Relaxed structures from a DFT study of a free-standing (001) film of 8 cation layers cut from polar orthorhombic (Pca21) Hf0.5Zr0.5O2; polar axis c, Hf and Zr in alternate planes, bare, faces named by its polarization as cut

They can include metastable forms, forms that only their symmetry keeps from distorting, and reference structures, such as a clean host or a free molecule. Many lattices were held, and may come from another functional. Learned potentials proposed many of the starting structures, and made any amorphous part.

A film (8 Hf, 32 O and 8 Zr atoms), relaxed in r2SCAN+rVV10:
48
Lattice="5.0381 0 0 -0.0016 5.2489 0 0 0 34.5" pbc="T T F"
O 2.539 1.286 6.993
O 0.217 3.894 7.212
Zr 3.768 2.585 7.871
Hf 1.382 5.248 8.099
O 5.028 1.323 8.734
O 2.886 4.102 8.96
O 2.622 1.53 9.588
O 0.526 4.362 9.92
Hf 4.079 0.417 10.501
Zr 1.741 2.997 10.778
O 0.326 1.655 11.427
O 3.218 4.17 11.697
O 2.999 1.474 12.184
O 0.767 3.917 12.558
Zr 4.491 2.551 13.307
Hf 2.158 5.191 13.273
O 0.817 1.235 14.021
O 2.97 3.668 14.411
O 3.28 0.979 14.805
O 0.291 3.448 15.195
Zr 1.792 2.145 15.753
Hf 4.069 4.744 16.101
O 0.573 0.767 16.607
O 2.539 3.657 17.068
O 2.947 1.053 17.429
O 4.919 3.926 17.887
Hf 1.445 5.189 18.385
Zr 3.669 2.57 18.745
O 0.194 1.286 19.236
O 2.157 3.701 19.706
O 2.554 0.996 20.095
O 4.524 3.392 20.525
Zr 1.002 2.088 21.06
Hf 3.271 4.73 21.383
O 4.797 0.764 21.949
O 1.835 3.565 22.317
O 2.144 0.965 22.805
O 4.29 3.798 23.077
Hf 0.616 5.067 23.781
Zr 3.021 2.493 23.915
O 4.555 1.307 24.63
O 2.071 4.06 24.84
O 2.237 1.671 25.732
O 4.798 4.264 25.734
Hf 3.694 0.501 26.516
Zr 1.19 3.188 26.647
O 4.882 1.784 27.409
O 2.425 4.477 27.507

A film (8 Hf, 32 O and 8 Zr atoms), relaxed in r2SCAN+rVV10:
48
Lattice="5.0381 0 0 -0.0016 5.2489 0 0 0 34.5" pbc="T T F"
O 3.942 3.692 6.998
O 1.19 0.973 7.37
Hf 2.745 4.965 7.942
Zr 0.023 2.407 8.141
O 1.517 3.642 8.665
O 3.497 1.288 9.08
O 3.872 4.024 9.578
O 0.735 1.692 10.139
Zr 2.413 2.831 10.507
Hf 4.633 0.208 10.885
O 1.246 4.322 11.247
O 3.076 1.3 11.836
O 3.559 3.869 12.152
O 0.331 0.855 12.816
Hf 2.041 5.005 13.118
Zr 4.222 2.386 13.522
O 0.892 3.48 13.82
O 2.666 1.25 14.501
O 3.175 3.994 14.753
O 4.934 1.77 15.473
Zr 1.622 2.852 15.742
Hf 3.803 0.216 16.149
O 0.49 4.41 16.423
O 2.266 1.345 17.133
O 2.773 3.906 17.367
O 4.549 0.841 18.077
Hf 1.236 5.035 18.351
Zr 3.418 2.399 18.759
O 0.105 3.481 19.027
O 1.864 1.257 19.747
O 2.373 4.001 19.999
O 4.147 1.771 20.68
Zr 0.817 2.865 20.978
Hf 2.998 0.246 21.382
O 4.708 4.396 21.684
O 1.479 1.381 22.348
O 1.962 3.95 22.664
O 3.792 0.928 23.253
Hf 0.405 5.043 23.615
Zr 2.625 2.42 23.994
O 4.302 3.559 24.361
O 1.166 1.227 24.922
O 1.54 3.963 25.419
O 3.521 1.609 25.835
Zr 5.015 2.843 26.359
Hf 2.293 0.286 26.558
O 3.848 4.278 27.13
O 1.096 1.559 27.502

A film (8 Hf, 32 O and 8 Zr atoms), relaxed in r2SCAN+rVV10:
48
Lattice="5.0381 0 0 -0.0016 5.2489 0 0 0 34.5" pbc="T T F"
O 4.998 2.768 6.988
O 2.409 5.227 7.224
Hf 1.163 1.484 7.902
Zr 3.716 3.971 8.073
O 4.966 0.185 8.69
O 2.647 2.352 9.005
O 0.152 2.608 9.58
O 2.847 4.781 9.942
Hf 4.068 1.125 10.463
Zr 1.561 3.494 10.823
O 0.31 5.077 11.323
O 2.604 1.864 11.759
O 0.071 2.242 12.16
O 2.372 4.316 12.633
Hf 1.148 0.689 13.089
Zr 3.676 3.013 13.494
O 4.908 4.628 13.96
O 2.614 1.394 14.439
O 0.111 1.796 14.773
O 2.866 3.846 15.289
Hf 4.084 0.221 15.728
Zr 1.561 2.538 16.139
O 0.321 4.155 16.606
O 2.625 0.928 17.084
O 0.092 1.326 17.413
O 2.379 3.385 17.92
Hf 1.154 4.994 18.373
Zr 3.673 2.07 18.776
O 4.94 3.671 19.281
O 2.6 0.487 19.703
O 0.09 0.854 20.082
O 2.83 2.951 20.531
Hf 4.087 4.512 21.044
Zr 1.545 1.641 21.399
O 0.255 3.194 22.005
O 2.667 0.118 22.297
O 0.141 0.398 22.794
O 2.465 2.649 23.098
Hf 1.261 4.083 23.782
Zr 3.764 1.372 23.927
O 4.855 2.964 24.672
O 2.262 0.321 24.828
O 2.098 3.253 25.742
O 4.595 0.605 25.753
Zr 0.666 2.123 26.586
Hf 3.132 4.746 26.613
O 4.472 3.407 27.439
O 1.946 0.783 27.512
